r2SCAN+rVV10 gives a freestanding HfO2 membrane with (110) faces and 16 cation layers, derived from the monoclinic P21/c polymorph (no adsorbates) (remark: not checked against measurements) a surface energy (mean of both faces) of 1.90 J/m², an E − E(bulk monoclinic P21/c) of 281.1 meV per cation and an absolute electrostatic potential energy difference between the vacuum regions on either side of the slab of 0.00 eV. one-shot HSE06 on r2SCAN+rVV10 orbitals and geometries gives a free-standing (112) slab of tetragonal (P42/nmc) ZrO2 with 8 cation layers (3 adsorbed H2O per face per 37 Å² surface unit cell, indices based on a 3.6 × 3.6 × 5.2 Å unit cell) (remark: the same calculation in r2SCAN+rVV10 missed its lab check; it may have no barrier to the lower form; only metastable) a surface energy (mean of both faces, relative to the crystal and free H2O at 0 K) of -0.21 J/m² and an energy of adsorption on the initially bare film, per H2O (negative when energetically favoured) of -1.398 eV. HSE06 on r2SCAN+rVV10 geometries gives a free-standing (111) film of 3 cation layers cut from monoclinic (P21/c) Hf0.5Zr0.5O2 (Hf and Zr in alternate planes, with 4 H2O taken up on each face per 49 Å² cell) (remark: the same calculation in r2SCAN+rVV10 missed its lab check) a surface energy (mean of both faces, relative to the crystal and free H2O at 0 K) of -0.08 J/m² and an energy of adsorption on the initially bare film, per H2O (negative when energetically favoured) of -1.037 eV.